crystal  space group  case  functional  remark  result
LaMnB4  Cmmm, orthorhombic  double counting: fixed, bands: r2scan, kelvin: 600  r²SCAN+DMFT at 600 K with a fixed double counting, paramagnetic, with an assumed rate for phonons  with mostly assumed scattering  dc resistivity ρ at T = 600 K (DMFT) 176 μΩ·cm
Ta5Sb3As  Cm, monoclinic  -  r²SCAN+rVV10  -  magnetic moment 0.00 Bohr magnetons per atom
Cs2YBi  Cmcm, orthorhombic  -  DFT-r2SCAN  -  charge-current spin polarization P_j (majority spin positive) -3 %; minimum plasma energy ħω_p over all directions 0.70 eV; free-carrier plasma frequency along the direction where it is highest 2.81 eV; ρλ product 38.4 10⁻¹⁶ Ω m²; ρλ along the best axis 24.9 10⁻¹⁶ Ω m²; worst-axis ρλ product 335.9 10⁻¹⁶ Ω m²
Li5V2Fe4C2F5  P4/nmm  -  DFT-r2SCAN  -  atomic volume 9.2 Å^3/atom
Mo4P3Te2  R-3m  -  the Boltzmann equation for a metal (r²SCAN, scaled by Ziman's formula, with PBEsol's spin-orbit correction)  -  electrical resistivity due to phonon scattering at 77 K in the Ziman approximation, using r2SCAN with any correction for spin-orbit interaction 4.80 μΩ·cm
Al16Sb15Te  I-43m, cubic  -  DFT-r2SCAN  -  formation enthalpy -0.24 eV per atom
HgIn4Br5  P4/m  -  r²SCAN+rVV10  -  D_calc 6.05 g/cc; formation energy with respect to competing phases 147 meV/atom; cohesive energy (E_coh) 2.45 eV per atom; electronic density of states at the Fermi level N(E_F) 0.39 per eV per atom
Re2OsB6  P6_3/mmc, hexagonal  -  DFT-r2SCAN  -  atomic volume 9.0 Å^3/atom
Rb6PdH2  C2/m, monoclinic  start: r²SCAN  G₀W₀@r²SCAN  -  τ_e at 2 eV (G₀W₀) 1.8 fs; G₀W₀ IMFP for 2 eV electrons 0.6 nm; G₀W₀ IMFP for 5 eV electrons 0.2 nm
SrPt2Ge2  I4/mmm, tetragonal  -  DFT-r2SCAN  -  D_calc 10.30 g/cc; formation energy with respect to competing phases 68 meV/atom; cohesive energy (E_coh) 4.97 eV per atom; electronic density of states at the Fermi level N(E_F) 0.49 per eV per atom
Ir3Si2(10-14) slab  R-3c, rhombohedral  -  DFT-r2SCAN  -  work function Φ 4.89 eV
Cs2AlOHF5  P2, monoclinic  -  r²SCAN+rVV10  -  formation enthalpy -2.96 eV per atom
Cs3(P2O2F10)(PF6)  P-1  -  r²SCAN+rVV10  -  magnetic moment 0.00 Bohr magnetons per atom
TlGeTe2(1 0 0) slab  I4/mcm, tetragonal  -  r²SCAN+rVV10  -  surface energy per unit area 0.34 J/m²
V5S8 (pentavanadium octasulfide)  C2/m, monoclinic  -  DFT-r2SCAN  the magnetic order is undecided  magnetic moment 0.10 Bohr magnetons per atom
AgGa5S8  P-42m  -  Boltzmann equation in r²SCAN  -  BTE-calculated mean phonon thermal conductivity κ_ph at room temperature using the r²SCAN functional 3.98 W m-1 K-1; lowest directional κ_L at room temperature (r2SCAN, phonon BTE) 1.36 W m-1 K-1; κ_ph anisotropy ratio (max/min, 300 K, r2SCAN-BTE) 3.91; mean fractional phonon linewidth at room temperature from r²SCAN Boltzmann transport calculations 1.74 %; r2SCAN BTE coherent share of κ_lat at room temperature 3.87 %
LiTi6C5O2  R3m  -  DFT-r2SCAN  -  D_calc 4.55 g/cc; formation energy with respect to competing phases 13 meV/atom; cohesive energy (E_coh) 6.78 eV per atom; electronic density of states at the Fermi level N(E_F) 0.14 per eV per atom
Be6SiO8  P-42m, tetragonal  temperature: 300  DFT-r2SCAN  -  maximum directional lattice thermal conductivity at room temperature from the Boltzmann transport equation with r2SCAN 107.70 W m-1 K-1; r2SCAN-BTE orientationally averaged lattice thermal conductivity at room temperature in the isotopically pure limit 104.47 W m-1 K-1; 4-phonon to total scattering rate ratio for heat-carrying modes (phonon BTE, r2SCAN, 300 K) 1.9 %; r2SCAN BTE mean free path Λ_50 at 50% thermal conductivity accumulation at room temperature 101.9 nm; phononic thermal conductivity κ_ph parallel to the crystallographic a axis at room temperature from the BTE at the r2SCAN level 100.74 W m-1 K-1; κ_lat,b (300 K, BTE, r2SCAN) 100.74 W m-1 K-1
ScIn3Ti2Se10  C2/m  (10-1) surface  r²SCAN+rVV10  -  surface energy per unit area 0.45 J/m²
VIrGe  F-43m, cubic  -  DFT-r2SCAN  -  atomic volume 16.2 Å^3/atom
Mg8CuAg2In3  P4/mmm, tetragonal  spin-orbit: if heavy  DFT-r2SCAN  -  lowest principal resistivity ρ_min at room temperature (phonon scattering only) 6.45 μΩ·cm; resistivity anisotropy ρ_max/ρ_min 2.28; electrical resistivity due to phonon scattering at 77 K in the Ziman approximation, using r2SCAN with any correction for spin-orbit interaction 1.49 μΩ·cm; (1/ρ)(dρ/dT) of the phonon-limited resistivity at room temperature in r2SCAN with any SOC correction 0.353 % per K; Drude relaxation time at room temperature (r2SCAN, with any spin-orbit correction) 11.8 fs; unscreened free-carrier plasma energy (r2SCAN meta-GGA, any SOC correction included) 7.23 eV
ordered CuBSe1.5S0.5  C2, monoclinic  -  DFT-r2SCAN  -  D_calc 5.37 g/cc; formation energy with respect to competing phases 43 meV/atom; cohesive energy (E_coh) 4.08 eV per atom
Al3SiS6(11-22) slab  P-6, hexagonal  -  DFT-r2SCAN  perhaps lowered by a distortion  surface energy per unit area 0.35 J/m²
BC  Fm-3m, cubic  -  DFT-r2SCAN  -  square root of the Fermi-surface average of v_F² 14.10 10⁵ m/s; intraband plasma frequency for a-axis polarisation 13.56 eV; plasma frequency along the b axis 13.56 eV; intraband plasma frequency for c-axis polarisation 13.56 eV